{"compound": "Im-3m Nb(110) on Pnma Cd2GeAs4(001), fit 3", "method": "r²SCAN+rVV10", "remark": "this method failed a lab check: work of separation", "ideal work of separation (W_sep) [J/m2]": 2.42}